{"formula": "Cu2GeHgS3Te(0 1 0)", "sg": "Cm", "case": "11.9 Å thick layer", "xc": "HSE06 hybrid DFT", "E_surf [J/m2]": 0.31}
{"formula": "Cs3VO2S2", "sg": "Imm2", "case": "(100) surface, 16.3 Å film", "xc": "MACE-MPA-0 (machine-learned potential)", "remark": "doubtful: the cells may differ in a second way, such as a distortion that only some of them made, so their differences needn't come from the stated change", "E_surf [J/m2]": 0.10}
{"formula": "Ag2AuBa4(1 1 0)", "sg": "C2/m", "case": "13.8 Å thick layer", "xc": "r2SCAN meta-GGA", "E_surf [J/m2]": 0.51}
{"formula": "Co3CuRu(11-20)", "sg": "R3m", "case": "6.3 Å thick layer", "xc": "DFT (PBEsol)", "E_surf [J/m2]": 2.61}
{"formula": "Au2HfPd(0 0 1)", "sg": "Pmmn", "case": "15.0 Å thick layer", "xc": "PET-OMat-S (machine-learned potential)", "E_surf [J/m2]": 1.14}
{"formula": "TiRu2Ge", "sg": "Fm-3m", "case": "(110) surface, 8.5 Å film", "xc": "r²SCAN+SOC", "E_surf [J/m2]": 2.41}
{"formula": "Nb8Rh(1 1 0)", "sg": "I4/mmm", "case": "6.8 Å thick layer", "xc": "TM", "remark": "doubtful: it includes the strain energy of another functional's geometry", "E_surf [J/m2]": 2.89}
{"formula": "Te3Ti2(0 1 0)", "sg": "C2/m", "case": "5.6 Å thick layer", "xc": "r²SCAN+SOC", "remark": "doubtful: it includes the strain energy of another functional's geometry", "E_surf [J/m2]": 0.69}
{"formula": "MgNbPt2(1 1 0)", "sg": "P4/mmm", "case": "10.1 Å thick layer", "xc": "DFT (PBEsol)", "E_surf [J/m2]": 2.17}
{"formula": "K2PtCl6-type rubidium hafnium chloride(1 1 1)", "case": "5.8 Å thick layer", "xc": "PET-OMAD-S (machine-learned potential)", "E_surf [J/m2]": 0.05}
{"formula": "La3AgAl3Ge2", "sg": "P-62m", "case": "(10-10) surface, 12.6 Å film", "xc": "DFT (PBEsol)", "E_surf [J/m2]": 1.05}
{"formula": "ordered K2Mg0.5Cd0.5Sn(11-20)", "sg": "P-6m2", "case": "5.2 Å thick layer", "xc": "r²SCAN+rVV10", "remark": "doubtful: it includes the strain energy of another functional's geometry", "E_surf [J/m2]": 0.32}
{"formula": "PdSbSr(11-20)", "sg": "P6_3/mmc", "case": "9.0 Å thick layer", "xc": "r2SCAN meta-GGA", "E_surf [J/m2]": 0.92}
{"formula": "BaCl6InLi(11-20)", "sg": "P312", "case": "9.9 Å thick layer", "xc": "BEEF-vdW", "remark": "doubtful: it includes the strain energy of another functional's geometry", "E_surf [J/m2]": 0.28}
{"formula": "CsY2TlSe4", "sg": "P-6m2", "case": "(11-20) surface, 10.3 Å film", "xc": "r2SCAN meta-GGA", "E_surf [J/m2]": 0.55}
{"formula": "As5Cu6Sr2(1 0 1)", "sg": "I4/mmm", "case": "8.2 Å thick layer", "xc": "PET-OMat-S (machine-learned potential)", "remark": "doubtful: the cells may differ in a second way, such as a distortion that only some of them made, so their differences needn't come from the stated change", "E_surf [J/m2]": 0.57}
{"formula": "SrLaCoH6", "sg": "F-43m", "case": "(110) surface, 7.7 Å film", "xc": "PBEsol+SOC", "E_surf [J/m2]": 0.86}
{"formula": "MoV11(0 0 1)", "sg": "Immm", "case": "19.0 Å thick layer", "xc": "vdW-DF3-opt2", "remark": "doubtful: it includes the strain energy of another functional's geometry", "E_surf [J/m2]": 2.81}
{"formula": "ordered Hf0.4Zr0.4Ti0.2N(1 1 0)", "sg": "I4mm", "case": "4.5 Å thick layer", "xc": "r2SCAN meta-GGA", "E_surf [J/m2]": 1.59}
{"formula": "AlPdTiZn(1 1 0)", "sg": "F-43m", "case": "8.7 Å thick layer", "xc": "r²SCAN+SOC", "E_surf [J/m2]": 1.43}
{"formula": "Rh3In", "sg": "Pmmn", "case": "(100) surface, 4.5 Å film", "xc": "rMS-RPBEl", "remark": "doubtful: it includes the strain energy of another functional's geometry", "E_surf [J/m2]": 1.35}
{"formula": "PtV2(0 0 1)", "sg": "Fmmm", "case": "11.7 Å thick layer", "xc": "LDA (VWN)", "remark": "doubtful: it includes the strain energy of another functional's geometry", "E_surf [J/m2]": 3.62}
{"formula": "MoIr2", "sg": "Pnma", "case": "(100) surface, 7.1 Å film", "xc": "r²SCAN+SOC", "remark": "doubtful: it includes the strain energy of another functional's geometry", "E_surf [J/m2]": 3.09}
{"formula": "Ba2SeTe", "sg": "P4/mmm", "case": "(110) surface, 6.8 Å film", "xc": "optB86b-vdW", "remark": "doubtful: it includes the strain energy of another functional's geometry", "E_surf [J/m2]": 0.39}